{"compound": "the aqueous cleavage of the Ge-O bond of GeH(GeH3)2-OH (a cluster model of germanium) by H3PO4", "system": "3 further explicit waters, etchant at 1 mol/L, associative path", "method": "r2SCAN-D4/SMD//B3LYP-D4", "remark": "this method missed its lab check; the change with temperature is unreliable; rough, as its top isn't a saddle", "log10 of the Eyring rate per bond in s⁻¹ (80 °C, 1 mol/L of etchant)": 3.6, "log10 of the Eyring rate per bond in s⁻¹ (160 °C, 1 mol/L of etchant)": 3.6}
{"compound": "Ge–O bond scission by H3PO4 in water for Ge(GeH3)3–OH (a cluster model of Ge)", "system": "with 3 extra explicit water molecules and 1 M etchant, via an associative route", "method": "ωB97M-V/C-PCM//B3LYP-D4", "remark": "this method missed its lab check; rough, as its top isn't a saddle", "log10 of the Eyring rate per bond in s⁻¹ (25 °C, 1 mol/L of etchant)": 1.3}
{"compound": "aqueous-phase acid hydrolysis by H3O⁺ of the Si–O linkage in aluminum silicate modeled as the cluster Si(OH)3-OAl(OH)2(H2O)", "system": "with 3 extra explicit water molecules and 1 M etchant, via an associative route", "method": "PBE0-D3(BJ)/SMD//B3LYP-D4", "remark": "this method missed its lab check; the change with temperature is unreliable; the metal has fewer neighbors than in many solids, so may react far more easily than its film; the metal may hold too few waters; forms with a further bridge, which can be much lower, were left out", "log10 of the Eyring rate per bond in s⁻¹ (80 °C, 1 mol/L of etchant)": 2.0, "log10 of the Eyring rate per bond in s⁻¹ (160 °C, 1 mol/L of etchant)": 2.6}
{"compound": "Ge-H bond cleavage of cluster Ge(SiH3)3-H (SiGe model) by F⁻(aq) with NH4⁺(aq)", "system": "3 extra explicit H2O, [preassociated etchant] = 1 M, direct route, no adduct", "method": "PBE0-D3(BJ)/SMD//B3LYP-D4", "remark": "this method missed its lab check; the change with temperature is unreliable; ωB97M-V's barriers for Ge and SiGe are far above those from measured etch rates", "log10 of the Eyring rate per bond in s⁻¹ (80 °C, 1 mol/L of preassociated etchant)": -10.4}
{"compound": "acid-hydrolytic breaking of the Si-H bond of Si(SiH3)F2-H by H3O⁺ in water, a cluster representing silicon", "system": "with 3 extra explicit water molecules and 1 M etchant, via an associative route", "method": "PBE0-D3(BJ)/SMD//B3LYP-D4", "remark": "this method missed its lab check; the change with temperature is unreliable; probably too high, as the hydronium must stay beside the bond", "log10 of the Eyring rate per bond in s⁻¹ (80 °C, 1 mol/L of etchant)": -2.2, "log10 of the Eyring rate per bond in s⁻¹ (160 °C, 1 mol/L of etchant)": -1.3}
{"compound": "aqueous cleavage of the Si-O bond of Si(OH)3-OH by water (helped by H2PO4⁻)", "system": "with 3 extra explicit water molecules and 1 M etchant, via an associative route", "method": "ωB97M-V/C-PCM//B3LYP-D4", "remark": "this method missed its lab check; the change with temperature is unreliable", "log10 of the Eyring rate per bond in s⁻¹ (80 °C, 1 mol/L of etchant)": 3.3, "log10 of the Eyring rate per bond in s⁻¹ (160 °C, 1 mol/L of etchant)": 3.1}
{"compound": "OH⁻-mediated Ti–O bond cleavage in the Ti(OSiH3)2(OH)-OSiH3 cluster model of titanium silicate in aqueous solution", "system": "3 extra explicit H2O, [etchant] = 1 M, hydrolysis pathway", "method": "PBE0-D3(BJ)/SMD//B3LYP-D4", "remark": "this method missed its lab check; the change with temperature is unreliable; the metal has fewer neighbors than in many solids, so may react far more easily than its film; the metal may hold too few waters; ωB97M-V's barriers on metals are below measured ones; forms with a further bridge, which can be much lower, were left out", "log10 of the Eyring rate per bond in s⁻¹ (80 °C, 1 mol/L of etchant)": 8.8}
{"compound": "HCl-induced splitting of Al(OH)2(H2O)-OAl(OH)2(H2O) (Al2O3 model cluster) at its Al–O bond under aqueous conditions", "system": "pathway with the new ligand coordinating to the metal first, 3 additional explicit waters, preformed etchant complex at 1 mol/L", "method": "DLPNO-CCSD(T)/CBS//B3LYP-D4 plus ωB97M-V/SMD solvation", "remark": "this method missed its lab check; the change with temperature is unreliable; the vibrations don't confirm a saddle; the metal has fewer neighbors than in many solids, so may react far more easily than its film; the metal may hold too few waters; ωB97M-V's barriers on metals are below measured ones; forms with a further bridge, which can be much lower, were left out", "log10 of the Eyring rate per bond in s⁻¹ (80 °C, 1 mol/L of preassociated etchant)": 5.1}
{"compound": "aqueous Si-O scission with the H3PO4/H3O⁺ pair as the etchant (Si(OSiH3)3-OSiH3 cluster for SiO2)", "system": "associative reaction path, 1 M etchant as a preformed complex, 3 added explicit waters", "method": "r2SCAN-D4/SMD//B3LYP-D4", "remark": "this method missed its lab check; the change with temperature is unreliable", "log10 of the Eyring rate per bond in s⁻¹ (80 °C, 1 mol/L of preassociated etchant)": -2.0, "log10 of the Eyring rate per bond in s⁻¹ (160 °C, 1 mol/L of preassociated etchant)": -1.4}
{"compound": "acid hydrolysis of the Cd–Te bond in the CdTe cluster model Cd(OH)(H2O)2-TeH by aqueous H3O⁺", "system": "3 extra explicit H2O, [etchant] = 1 M, hydrolysis pathway", "method": "PBE0-D3(BJ)/SMD//B3LYP-D4", "remark": "this method missed its lab check; the change with temperature is unreliable; the metal has fewer neighbors than in many solids, so may react far more easily than its film; the metal may hold too few waters; ωB97M-V's barriers on metals are below measured ones", "log10 of the Eyring rate per bond in s⁻¹ (80 °C, 1 mol/L of etchant)": 3.6, "log10 of the Eyring rate per bond in s⁻¹ (160 °C, 1 mol/L of etchant)": 5.8}
{"compound": "rupture of the B-O bond in the BSG cluster model B(OH)F-OSi(OH)3 by HF with HCl (aq)", "system": "associative reaction path, 1 M etchant as a preformed complex, 3 added explicit waters", "method": "LC-ωPBE-D3(BJ)/SMD//B3LYP-D4", "remark": "this method missed its lab check; the change with temperature is unreliable; rough, as its top isn't a saddle", "log10 of the Eyring rate per bond in s⁻¹ (80 °C, 1 mol/L of preassociated etchant)": 6.0}
{"compound": "the aqueous cleavage of the Ge-Ge bond of Ge(OH)3-GeH3 (a cluster model of germanium) by water (helped by NH3)", "system": "3 further explicit waters, etchant at 1 mol/L, associative path", "method": "r2SCAN-D4/SMD//B3LYP-D4", "remark": "this method missed its lab check; the change with temperature is unreliable; ωB97M-V's barriers for Ge and SiGe are far above those from measured etch rates", "log10 of the Eyring rate per bond in s⁻¹ (80 °C, 1 mol/L of etchant)": -2.7}
{"compound": "the aqueous cleavage of the Si-C bond of SiF3-C6H5 (a cluster model of a low-k film, as made or after a plasma) by F⁻", "system": "3 further explicit waters, etchant at 1 mol/L, associative path", "method": "r2SCAN-D4/SMD//B3LYP-D4", "remark": "this method missed its lab check; the change with temperature is unreliable", "log10 of the Eyring rate per bond in s⁻¹ (80 °C, 1 mol/L of etchant)": -1.9}
{"compound": "aqueous etch step in which HF2⁻ breaks the Si-N bond of SiF2-NH in silicon nitride modeled as the ring cluster SiF2NH(SiH2NH)", "system": "with 3 extra explicit water molecules and 1 M etchant, via an associative route", "method": "r2SCAN-D4/SMD//B3LYP-D4", "remark": "this method missed its lab check; the change with temperature is unreliable; rough, as its top isn't a saddle; ωB97M-V's Si-N barriers are far below those from measured etch rates", "log10 of the Eyring rate per bond in s⁻¹ (80 °C, 1 mol/L of etchant)": 8.1}
{"compound": "aqueous cleavage of the Si-O bond of Si(OH)3-OSO2OH (a cluster model of SiO2 in sulfuric acid) by water (helped by NH3)", "system": "with 3 extra explicit water molecules and 1 M etchant, via an associative route", "method": "r2SCAN-D4/SMD//B3LYP-D4", "remark": "this method missed its lab check; the change with temperature is unreliable", "log10 of the Eyring rate per bond in s⁻¹ (80 °C, 1 mol/L of etchant)": 7.9}
{"compound": "the aqueous cleavage of the Si-Si bond of SiH2(SiH3)-SiH3 (a cluster model of silicon) by HF", "system": "6 further explicit waters, etchant at 1 mol/L, associative path", "method": "PBE0-D3(BJ)/SMD//B3LYP-D4", "remark": "this method missed its lab check; the change with temperature is unreliable", "log10 of the Eyring rate per bond in s⁻¹ (80 °C, 1 mol/L of etchant)": -4.9}
{"compound": "aqueous cleavage of the Si-C bond of Si(OH)2F-CH2SiH3 (a cluster model of SiC or SiCO) by OH⁻ with N(CH3)4⁺", "system": "associative reaction path, 1 M etchant as a preformed complex, 3 added explicit waters", "method": "r2SCAN-D4/SMD//B3LYP-D4", "remark": "this method missed its lab check; the change with temperature is unreliable", "log10 of the Eyring rate per bond in s⁻¹ (80 °C, 1 mol/L of preassociated etchant)": -4.3}
{"compound": "HF2⁻-induced Si-H bond rupture in the SiH2(CH3)-H cluster of hydrogen-rich SiC or SiCO in water", "system": "with 3 extra explicit water molecules and 1 M etchant, via an associative route", "method": "r2SCAN-D4/SMD//B3LYP-D4", "remark": "this method missed its lab check; the change with temperature is unreliable", "log10 of the Eyring rate per bond in s⁻¹ (80 °C, 1 mol/L of etchant)": -0.1}
{"compound": "aqueous Ge-O scission with the HF/H3O⁺ pair as the etchant (Ge(OGeH3)2(OH)-OGeH3 cluster for GeO2)", "system": "associative reaction path, 1 M etchant as a preformed complex, 3 added explicit waters", "method": "LC-ωPBE-D3(BJ)/SMD//B3LYP-D4", "remark": "this method missed its lab check; the change with temperature is unreliable", "log10 of the Eyring rate per bond in s⁻¹ (80 °C, 1 mol/L of preassociated etchant)": 5.6}
{"compound": "reaction in which HF cleaves the Ti–N bond of TiF3-NHTi(OH)3, a model fragment of an oxidised titanium nitride surface, in an aqueous medium", "system": "microsolvated by 3 extra waters, 1 mol/L etchant, metal binds the entering ligand first", "method": "PBE0-D3(BJ)/SMD//B3LYP-D4", "remark": "this method missed its lab check; the change with temperature is unreliable; the metal has fewer neighbors than in many solids, so may react far more easily than its film; the metal may hold too few waters; ωB97M-V's barriers on metals are below measured ones; forms with a further bridge, which can be much lower, were left out", "log10 of the Eyring rate per bond in s⁻¹ (80 °C, 1 mol/L of etchant)": 7.3}
{"compound": "Si–N bond-breaking reaction between H2F3⁻ and a cluster mimicking silicon nitride (Si(OH)2F-NHSiH3) under aqueous conditions", "system": "with 3 extra explicit water molecules and 1 M etchant, via an associative route", "method": "LC-ωPBE-D3(BJ)/SMD//B3LYP-D4", "remark": "this method missed its lab check; the change with temperature is unreliable; ωB97M-V's Si-N barriers are far below those from measured etch rates", "log10 of the Eyring rate per bond in s⁻¹ (80 °C, 1 mol/L of etchant)": 3.7}
{"compound": "Si-N bond-breaking reaction in wet etching of silicon nitride by aqueous H3PO4 plus H3O⁺ (cluster model Si(NH2)F2-N(SiH3)2)", "system": "associative reaction path, 1 M etchant as a preformed complex, 3 added explicit waters", "method": "PBE0-D3(BJ)/SMD//B3LYP-D4", "remark": "this method missed its lab check; the change with temperature is unreliable; probably overstates the barrier, as another protonated group would leave first; ωB97M-V's Si-N barriers are far below those from measured etch rates", "log10 of the Eyring rate per bond in s⁻¹ (80 °C, 1 mol/L of preassociated etchant)": 8.5, "log10 of the Eyring rate per bond in s⁻¹ (160 °C, 1 mol/L of preassociated etchant)": 8.5}
{"compound": "the aqueous cleavage of the Ge-Ge bond of GeH2(GeH3)-GeH3 (a cluster model of germanium) by HF", "system": "2 further explicit waters, etchant at 1 mol/L, direct path with no adduct", "method": "PBE0-D3(BJ)/SMD//B3LYP-D4", "remark": "this method missed its lab check; the change with temperature is unreliable; ωB97M-V's barriers for Ge and SiGe are far above those from measured etch rates", "log10 of the Eyring rate per bond in s⁻¹ (80 °C, 1 mol/L of etchant)": -13.8}
{"compound": "the aqueous cleavage of the Sn-O bond of Sn(OH)3-OSi(OH)3 (a cluster model of a silicate of Sn) by HF2⁻", "system": "3 further explicit waters, etchant at 1 mol/L, a path on which the metal first binds the new group", "method": "LC-ωPBE-D3(BJ)/SMD//B3LYP-D4", "remark": "this method missed its lab check; the metal has fewer neighbors than in many solids, so may react far more easily than its film; the metal may hold too few waters; ωB97M-V's barriers on metals are below measured ones; forms with a further bridge, which can be much lower, were left out", "log10 of the Eyring rate per bond in s⁻¹ (25 °C, 1 mol/L of etchant)": 4.5}
{"compound": "the aqueous cleavage of the Si-N bond of Si(OH)3-NHSiH3 (a cluster model of silicon nitride) by OH⁻", "system": "4 further explicit waters, etchant at 1 mol/L, associative path", "method": "r2SCAN-D4/SMD//B3LYP-D4", "remark": "this method missed its lab check; the change with temperature is unreliable; ωB97M-V's Si-N barriers are far below those from measured etch rates", "log10 of the Eyring rate per bond in s⁻¹ (80 °C, 1 mol/L of etchant)": 3.9}
{"compound": "Si–H bond cleavage in SiH2(OH)-H by H2O in aqueous solution", "system": "+3 explicit H2O, pure H2O, associative", "method": "LC-ωPBE-D3(BJ)/SMD//B3LYP-D4", "remark": "this method missed its lab check; the change with temperature is unreliable", "log10 of the Eyring rate per bond in s⁻¹ (80 °C, in pure water)": -4.5, "log10 of the Eyring rate per bond in s⁻¹ (160 °C, in pure water)": -2.8}
{"compound": "the aqueous cleavage of the Si-Ge bond of Si(OH)3-Ge(GeH3)3 (a cluster model of SiGe) by water", "system": "3 further explicit waters, in pure water, associative path", "method": "LC-ωPBE-D3(BJ)/SMD//B3LYP-D4", "remark": "this method missed its lab check; the change with temperature is unreliable; ωB97M-V's barriers for Ge and SiGe are far above those from measured etch rates", "log10 of the Eyring rate per bond in s⁻¹ (80 °C, in pure water)": -1.2, "log10 of the Eyring rate per bond in s⁻¹ (160 °C, in pure water)": -0.3}
{"compound": "the aqueous oxidation of the Si-H bond of Si(OH)3-H by peracetic acid with HF", "system": "3 further explicit waters, etchant at 1 mol/L, its parts already together, multistep oxidation", "method": "ωB97M-V/C-PCM//B3LYP-D4", "remark": "this method missed its lab check; the change with temperature is unreliable", "log10 of the Eyring rate per bond in s⁻¹ (80 °C, 1 mol/L of preassociated etchant)": -4.8}
{"compound": "aqueous reaction in which the HO2⁻ anion oxidizes the germanium–tin bond of the GeSn model cluster GeF3-SnH3", "system": "microsolvated by 3 additional H2O, c(etchant) = 1 mol/L, oxidation in multiple steps", "method": "PBE0-D3(BJ)/SMD//B3LYP-D4", "remark": "this method missed its lab check; the change with temperature is unreliable; another path, with a much lower barrier, may be taken instead; a lower path may exist", "log10 of the Eyring rate per bond in s⁻¹ (80 °C, 1 mol/L of etchant)": 3.0}
{"compound": "reaction in which HF cleaves the Mo–N bond of MoO2(OH)-NHMoO2OH, a model fragment of an oxidised molybdenum nitride surface, in an aqueous medium", "system": "microsolvated by 3 extra waters, 1 mol/L etchant, metal binds the entering ligand first", "method": "LC-ωPBE-D3(BJ)/SMD//B3LYP-D4", "remark": "this method missed its lab check; the change with temperature is unreliable; the metal has fewer neighbors than in many solids, so may react far more easily than its film; the metal may hold too few waters; ωB97M-V's barriers on metals are below measured ones; forms with a further bridge, which can be much lower, were left out", "log10 of the Eyring rate per bond in s⁻¹ (80 °C, 1 mol/L of etchant)": 9.3}
{"compound": "Si–O cleavage reaction Si(CH3)(OH)2–OSi(OH)3 + HF2⁻ + NH4⁺ in water (cluster model of low-κ OSG)", "system": "associative reaction path, 1 M etchant as a preformed complex, 3 added explicit waters", "method": "ωB97M-V/C-PCM//B3LYP-D4", "remark": "this method missed its lab check; the change with temperature is unreliable", "log10 of the Eyring rate per bond in s⁻¹ (80 °C, 1 mol/L of preassociated etchant)": 1.9}
{"compound": "the aqueous cleavage of the Ta-O bond of TaO(OH)2-OTaO(OH)2 (a cluster model of Ta2O5) by OH⁻", "system": "2 further explicit waters, etchant at 1 mol/L, hydrolysis", "method": "ωB97M-V/C-PCM//B3LYP-D4", "remark": "this method missed its lab check; the change with temperature is unreliable; rough, as its top isn't a saddle; the metal has fewer neighbors than in many solids, so may react far more easily than its film; the metal may hold too few waters; ωB97M-V's barriers on metals are below measured ones; forms with a further bridge, which can be much lower, were left out", "log10 of the Eyring rate per bond in s⁻¹ (80 °C, 1 mol/L of etchant)": 3.2}